Simulation summary

Within r2SCAN+rVV10 with HSE06 band edges, a rhombohedral MnTiO3(10-14)/rhombohedral BaTiF6(01-12) heterostructure is found to have a ΔEv (MnTiO3 relative to BaTiF6) of 4.00 eV and a ΔEc (MnTiO3 relative to BaTiF6) of 0.72 eV.

W(110) in contact with B-terminated MgB2(0001) was studied in r2SCAN+rVV10 (remark: this method failed its lab check), where its work of separation (WoS) equals 6.20 J/m2, its work of adhesion (lesser of the work of separation and twice the metal surface energy) equals 6.20 J/m2 and its angle of contact equals 54 °.

Within DFT (r2SCAN), Sn_Si at the NiSi(001)/Si(001) interface (at a coverage of 1.12 × 10¹⁴ atoms cm⁻²) (remark: an idealized interface; this method failed its lab check) is found to have an electron SBH of 0.64 eV and a hole Schottky barrier height of 0.14 eV.

fcc Th(110)/cubic ZnFe2O4(110) was studied in r2SCAN+rVV10, where its d_min (film–substrate) equals 2.17 Å and its interface dipole potential step ΔV equals -2.00 eV.

P-3m1 ZrTe2(0001) on P63/mmc Nb4AlC3(0001) was studied in r2SCAN+rVV10, where its work of interfacial separation equals 1.71 J/m2, its d_min (film–substrate) equals 2.77 Å and its contact potential difference V_CPD equals 0.53 eV.

Within r2SCAN+rVV10, cubic YH2(111)/hexagonal Nb3S4(10-10) is found to have a work of interfacial separation of 1.66 J/m2, a d_min (film–substrate) of 1.99 Å and a contact potential difference V_CPD of -2.13 eV.

hydrogen in an interstitial site at the interface of a CoSi2(111) film on Si(111) with type-A orientation (at a coverage of 0.65 × 10¹⁴ atoms cm⁻²) was studied in DFT (r2SCAN) (remark: an idealized interface; this method failed its lab check), where its ΔSBH for electrons (doped − undoped) equals -0.01 eV.

Within r2SCAN+rVV10, MAX-phase Ti2AlN(0001)/rhombohedral Ca2Pt3O8(0001) is found to have a d_min (film–substrate) of 2.00 Å.

tetragonal RbN3(112)/tetragonal Sm2O2Te(103) was studied in r2SCAN+rVV10, where its work of interfacial separation equals 0.60 J/m2, its d_min (film–substrate) equals 2.57 Å and its interface dipole potential step ΔV equals -1.81 eV.

Within r2SCAN+rVV10 with HSE06 band edges, the D022 NbGa3(001)/rock-salt CdO(100) interface (remark: this method failed a lab check: a barrier's change between two metals on one substrate) is found to have a Schottky barrier height for electrons of -0.99 eV and a Schottky barrier height for holes of 1.87 eV.

the a-LaPO4/4H-SiC heterojunction was studied in DFT (r2SCAN) (remark: a learned potential made the glass), where its density ρ of the insulating film equals 4.287 g cm⁻³ and its insulator's high-frequency relative permittivity ε∞ equals 3.006.

Within DFT (r2SCAN), a crystalline Zr3MoC4 electrode on a-Al2O3, with 4.5 interfacial O atoms per nm² (remark: a learned potential made the glass; this method failed its lab check) is found to have a WF_eff of 3.886 eV.